Crystal  System  Method  Remark  Shortest bond length Ni-Si [Å]  Longest bond length Ni-Si [Å]  Bond length Ni-Zn (to the adsorbate) [Å]
NiSi(010) (clean surface, Pnma indexing, b = shortest axis)  surface Ni atom (bonded to 6 Si, and to Zn of the adsorbate; 1.4 Å below the adsorbate-free surface's top heavy atom) beside reacted ZnEt2 (split into C2H5Zn (on Ni and Si) and C2H5 (on Si)), adsorbed at an areal density of 0.44/nm²  r²SCAN+rVV10  the thin slab distorts; the surface is metastable, as it has a lower form; other products may be lower  2.31  2.50  2.81